N vacancy with added H and F near the interface of Si3N4 on the polar faces of GaN, interface 1, GaN (0001) (Ga face)/amorphous Si3N4, d = 1.2 Å into the Si3N4 by HISS (remark: one site in one model; not checked against measurements) => passivation reaction energy (negative = exothermic) with H2 and F2 molecules as reservoirs, EF at mid-gap of GaN -5.40 eV, passivation reaction energy (negative if exothermic) from HF (Fermi level at mid-gap of GaN) -2.36 eV
interstitial H near the interface of SiO2 with Al0.25Ga0.75N of either polarity, 2.4 Å into the amorphous SiO2 from interface 1, the metal face, (0001), of Al0.25Ga0.75N against SiO2, bonded to 1 O at charge +1, bonded to 1 Al + 1 Si at charge -1 by TASK (remark: one site in one model; shallow levels aren't counted; its depth differs with its charge) => stable charge state q at EF = EV (Al0.25Ga0.75N) 1 e, stable defect charge state at EF = EC of Al0.25Ga0.75N -1 e
4H-CSi, Be at the Si position paired with Cl at the C position, 4H polytype, charge 0, spin 1/2, on the hexagonal site of C and the quasi-cubic site of Si, about C1 symmetry, nucleus: Cl with 3 Si at 2.21 to 2.50 Å and 1 Be at 2.23 Å, part of the defect, 2.5 Å from the atom with the most spin by DD-PBE0 on HSE06 geometries (remark: the sign means little, as η is near 1) => eQV_zz/h for ³⁵Cl 17.1 MHz
TaAl3 (space group I4/mmm), D022 structure, in tension along [100], other stresses relaxed by r2SCAN => lowest vibrational frequency of a small supercell strained 10% in tension (rigid translations removed, imaginary shown as negative) 2.00 THz, lowest vibrational frequency of a small supercell strained 12.5% in tension (rigid translations removed, imaginary shown as negative) 1.33 THz
low-cristobalite SiO2(101) (single-silanol coverage: 4.9 nm⁻²), band of the O-H stretch of weakly hydrogen-bonded OH bonded to Si (3 modes per cell) at the reacting site after the step O-SiMe3* + Al2Me6 → O-Al2Me5* + SiMe4 (earlier: SiMe3(NMe2) binds at O-H and loses NMe2 as HNMe2), cell area 1.6 nm² by PBEsol (remark: the product may have lower forms) => ⟨d⟩ of the stretching bonds 0.981 Å
Ti2AlN (space group P63/mmc), Ag migration by the vacancy mechanism, on Al's site, paired with a vacancy of Al by optB86b-vdW on r2SCAN geometries (remark: not checked against measurements; activation energies built on it missed their lab check) => barrier to migration parallel to the (001) plane 0.72 eV, E_saddle,max (solute hops) − E_min (solute–vacancy pair) 0.63 eV
YCl3·(CH3)2NNH2 adduct preceding gas-phase protolysis to Y(CH3N(CH3)NH)Cl2 and HCl, singlet state by ωB97X-D3(BJ) => H–Cl distance (bond formed in the reaction) 2.76 Å, MBO(H–Cl) for the bond formed during the reaction 0.03
wurtzite GaN with 25% Sr and 25% Si on the cation sublattice, single-domain, fully relaxed Ga24Sr12Si12N48 supercell, one special quasi-random structure by r2SCAN+rVV10 (remark: this method missed its lab check; functionals disagree widely) => piezoelectric strain coefficient d33 2.4 pm/V, d33,f (clamped film, along c) 1.41 pm/V